First-principles data

surface reaction CCCC(ad) → 2 C2(ad) on the Si-terminated (011) face of IrSi (lattice constants b < a < c) / harmonic transition-state theory on optB88-vdW//rev-vdW-DF2 (remark: the same calculation in rev-vdW-DF2 missed its lab check on barriers) / log10 k_fwd (s⁻¹) at 200 °C: -4.2 / log10 k_fwd (s⁻¹) at 300 °C: -1.3 / log10 k_fwd (s⁻¹) at 400 °C: 0.7 / log₁₀(k_−1/s⁻¹), reverse step, per site with θ = 1 for each reacting adsorbate, T = 300 °C: 3.0
Mo in Im-3m, no. 229, under uniaxial compression along [100], all other stress components relaxed / r²SCAN (remark: not checked against measurements) / ideal compressive strength σ_c (first local maximum in true stress): 41.4 GPa / engineering compression strain ε_peak corresponding to the peak stress: 10.5 % / ideal strength normalized by Young's modulus: 0.102
gas-phase dissociative ionization e⁻ + GaMe2(OCH2CF3) → GaMe(OCH2CF3)⁺ + CH3 + 2 e⁻ / B2GP-PLYP-D3(BJ)//ωB97X-D3(BJ) (remark: not checked against measurements) / reaction threshold energy from thermochemistry at 0 K: 9.68 eV
CH3(ad) on a Ru(0001) slab preloaded with 1.9 C5H4Et groups per nm², A = 1.59 nm² / RPBE//rev-vdW-DF2 (remark: the same calculation in rev-vdW-DF2 missed its lab check on clean surfaces) / adsorption energy ΔE_ads (exothermic negative): -1.28 eV
a-In-Zn-O (cation ratio In:Zn = 1:3), O atom (bonded to 1 In and 2 Zn; 3.26 Å from the defect) at an O vacancy (charge 0; the missing O was bonded to 1 In and 3 Zn; nearest metals Zn at 1.7 Å, Zn at 1.9 Å, In at 2.2 Å, Zn at 2.4 Å and Zn at 3.1 Å) / r²SCAN (remark: such values missed their lab check; a learned potential made the glass; it may ionize in a larger cell) / NQCC C_Q for ¹⁷O: 3.42 MHz / EFG tensor asymmetry: 0.65
a-Ga-Zn-O (cation ratio Ga:Zn = 1:1), O atom (bonded to 1 Ga and 2 Zn; 3.94 Å from the defect) at interstitial H (charge +1; as a hydroxyl; nearest metals Zn at 2.4 Å, Zn at 2.4 Å, Zn at 2.5 Å, Ga at 2.6 Å and Ga at 2.7 Å) / LAK on r²SCAN geometries (remark: such values missed their lab check; a learned potential made the glass; includes a lasting rearrangement of the glass) / NQCC C_Q for ¹⁷O: 4.84 MHz
one Ti atom on substrate-free monolayer 1H-WSe2 with a W-centred vacancy complex that includes all six Se neighbours, three from each face, adsorption minimum, periodically repeated 74-atom sheet / r²SCAN+rVV10 / highest occupied eigenvalue aligned to the electrostatic vacuum potential on the atom's side: -5.34 eV / lowest unoccupied molecular orbital (LUMO) energy with respect to the vacuum on the atom's side of the sheet: -5.13 eV
monoclinic HfO2, Ba–N complex (Ba_Hf–N_O), charge -1, at a 3-fold site of O, C1 symmetry, atom: the defect's N, with 1 O, 3 Hf and 1 Ba as neighbours / r²SCAN / Einstein frequency along the stiffest axis (all other atoms fixed): 807 1/cm / Einstein wavenumber along the intermediate principal axis (all other atoms fixed): 599 1/cm / Einstein wavenumber along the softest principal axis (all other atoms fixed): 340 1/cm
Al in Fm-3m, Mg on Al's site / r²SCAN (remark: the same calculation in PBEsol missed its lab check) / trace of the relaxation volume tensor: 5.3 Å^3 / formation energy sensitivity to equibiaxial tensile strain in the (111) plane, ∂E_form/∂ε: -36 meV/% / formation energy change per unit tensile strain under [100] uniaxial stress: -10 meV/%
CH3CH2I_ads on nickel (111) / rev-vdW-DF2 / ΔZPE_ads: -0.01 eV / net QTAIM charge on the adsorbate: 0.14 e / work function shift on adsorption at 1 adsorbate per 0.85 nm²: -1.23 eV / highest harmonic vibrational frequency of the adsorbate: 3046 1/cm
B4C in Cm, interstitial As, with the pure elements as reservoirs / HSE06 (remark: a lower state may be missing; not checked against measurements) / defect formation energy at mid-gap: 8.23 eV / equilibrium charge state for a mid-gap Fermi level: -1 e / defect formation energy at the valence band maximum (q = -1): 10.13 eV / defect formation energy at the valence band maximum (q = -3): 16.98 eV
NiSi(111) slab with one Sn atom substituted at the Ni site 0.3 Å below its Ni/Si-terminated surface, indexed with b < a < c, Sn off-site after relaxation / r²SCAN+rVV10 on rescaled rev-vdW-DF2 geometries (remark: the same calculation in rev-vdW-DF2 missed its lab check on pure metals; metastable, as the impurity lies lower away from the site) / substitution energy (Sn taken from solid α-Sn, Ni returned to ferromagnetic solid Ni): 0.84 eV
the gas-phase dissociative ionization e⁻ + In(NCO) → In + NCO⁺ + 2 e⁻ / CCSD(T)//ωB97X-D3(BJ) (remark: not checked against measurements) / reaction threshold energy from thermochemistry at 0 K: 15.87 eV
an O vacancy near the interface of amorphous SiO2 on amorphous InGaZnO4 (model 2), 6.6 Å into the amorphous InGaZnO4 from interface 1, at a site bonded to 3 Ga + 1 In / HSE06 (remark: one site in one model; shallow levels aren't counted; a nearby site is lower; a lower state of another sort isn't counted; a lower structure may be missing) / q(E_F = E_VBM), a-InGaZnO4: 2 e / stable defect charge for the Fermi level at the bottom of the conduction band of amorphous InGaZnO4: 0.00 e
GaInZnO4 in R3m, no. 160, Y atom occupying a Ga lattice site, ordered structure, neutral charge state / r²SCAN / d_Y–O (3 nearest O): 2.13 Å / Y–O stretching force constant for the 3 nearest O neighbors: 10.3 eV/Å² / interatomic distance r(Y–O) to the 4th closest O atom: 2.18 Å / bond-stretching force constant k between Y and its 4th closest O atom: 6.8 eV/Å² / interatomic distance r(Y–O) to the 5th closest O atom: 2.20 Å / bond-stretching force constant k between Y and its 5th closest O atom: 6.4 eV/Å²
c-BN, Ga atom occupying a B lattice site / HSE06 / sole stable charge state: 0.00 e
dissociative splitting of I2(ads) to 2 I(ads) over Si-terminated CoSi2 (111) / harmonic transition-state theory on optB88-vdW//rev-vdW-DF2 (remark: the same calculation in rev-vdW-DF2 missed its lab check on barriers; the path may rise further; only an estimate, as no saddle converged) / log10 k_fwd (s⁻¹) at 200 °C: 12.2 / log10 k_fwd (s⁻¹) at 300 °C: 12.2 / log10 k_fwd (s⁻¹) at 400 °C: 12.2 / log₁₀(k_−1/s⁻¹), reverse step, per site with θ = 1 for each reacting adsorbate, T = 300 °C: -1.8 / log10 of the reaction probability per gas-surface collision at 300 °C: 0.0
amorphous Al2O3 with 7.2 OH/nm², reaction O-[C10H23Si]* + MoCl5 → O-MoCl4* + [C10H23Si]Cl at a full inhibitor layer of (dimethylamino)dimethyl(octyl)silane (bound by SiMe2(nOct)(NMe2) + H* → SiC10H23* + C2H7N; 2.7 per nm²), less one molecule per cell,, supercell area of 1.11 nm² / r²SCAN+rVV10 (remark: not checked against measurements; an unconfirmed saddle; energies may be too low, as the slab itself rearranged; one patch of a glass that a learned potential made; the slab has a lower form) / ΔE‡ relative to the separated reactants: 0.15 eV / energy barrier with respect to the adsorbed state: 1.01 eV
distorted, bare (100) slab of cubic TaN, O atom (bonded to H and O; donating an H bond to N) of intact adsorbed H2O2, θ = 0.65 nm⁻² / r²SCAN ΔSCF on r²SCAN+rVV10 geometries (remark: its lab check passed, but had no case like this; the thin slab distorts; the surface is metastable, as it has a lower form; the slab is probably too thin, so it may be 0.4 eV off; at best metastable, as a reacted form is lower) / binding energy E_b of the oxygen 1s level with respect to the Fermi energy after calibration to one experimental line: 531.93 eV
reaction 3 MoF6(g) + 7 SiH3CH3(g) → Mo3Si(s) + 6 SiF3CH3(g) + 10 H2(g) + CH4(g) / rev-vdW-DF2 (remark: this method missed its lab check, putting depositions too far uphill) / reaction energy from total electronic energies: -22.02 eV / Δ_rG at 200 °C, p_i = 1 bar for every gas: -25.71 eV / Δ_rG at 300 °C, p_i = 1 bar for every gas: -26.43 eV / Δ_rG at 400 °C, p_i = 1 bar for every gas: -27.16 eV
one Al interstitial in phosphorus-doped silica glass with one P per eight Si, defect charge +2, E_F at mid-gap, mean over cells (lowest-energy site in each) / r²SCAN (remark: not checked against measurements; the glass is a bond-switching model; charge or spin leaves the guest in some cells) / solution energy relative to bulk Al: 0.92 eV / E_sol (ref. free Al atom): -2.66 eV
decomposition of surface-bound H2 to 2 surface-bound hydrogen atoms on Rh(211) already carrying 15.0 H per nm², A = 1.07 nm² / rev-vdW-DF2 (remark: getting through the layer probably has a higher barrier) / breaking H–H bond length in the transition state: 1.13 Å / ν_imag of the transition state (magnitude, slab frozen): 510 1/cm / total net Bader charge of the adsorbed species in the TS geometry: -0.01 e / ΔE_ZPE‡ for the forward reaction: 0.00 eV
hydrogenated a-SiCN containing 21 atom % H (Si46N32C26H28 supercell), one Ne atom, at the limiting constriction of one cell, ringed by 8 Si, 4 C and 4 N atoms, centre 1.64 Å from the nearest atom of the unperturbed matrix, nearest contact Ne–H at 1.97 Å / r²SCAN+rVV10 (remark: the glass is a bond-switching model; the top is approximate, as no saddle converged) / jump length across the barrier: 6.0 Å / largest net atomic displacement in the glass network on barrier crossing: 0.2 Å / migration energy E_m for that individual jump from its shallower side, computed with coarser settings: 0.30 eV / activation energy for that single hop out of the deeper well (coarser computational settings): 0.88 eV
(Y, H) co-doped anatase TiO2 (1 Y_Ti + 1 H_i in 8 f.u.), lowest in energy of the arrangements tried, cell shape and volume relaxed, space group P1, parent anatase cell axes with a ≤ b / LDA (remark: not checked against measurements; includes local shifts around the defects) / site-averaged Ti polar displacement δ_a: 0.019 Å / polar displacement parallel to b averaged over titanium sites: 0.035 Å / mean polar displacement Δ_Ti along c: 0.044 Å